{"compound": "wurtzite InSb", "system": "uniaxial strain ∥ [1-100]: +2.4%", "method": "PET-OMat-S (machine-learned potential)", "energy relative to the unstrained structure [meV per atom]": 3.423, "uniaxial tensile stress (negative in compression) [GPa]": 1.263}
{"compound": "zinc-blende SiGe", "space_group": "F-43m", "system": "+0.75% biaxial strain in the (001) plane", "method": "SevenNet-0 (machine-learned potential)", "energy relative to the unstrained structure [meV per atom]": 0.871, "mean in-plane stress (negative in compression) [GPa]": 0.845}